First-principles data

crystal	space group	theory	result
Na2HAt	P4/nmm	DFT (r2SCAN)	⟨V_Bader⟩(Na) 10.5 Å3; ⟨V_Bader⟩(H) 18.6 Å3; ⟨V_Bader⟩(At) 60.4 Å3
Y2ScPt7P3	I-4m2	DFT (r2SCAN)	Re ε_r at 633 nm wavelength 7.9; imaginary part of the dielectric function at 633 nm 22
LaZrIn2	Pmmm	DFT (r2SCAN)	ΔH_f -0.48 eV/atom
NbV2Se4S2	P3m1	r2SCAN+rVV10	ΔH_f -0.97 eV/atom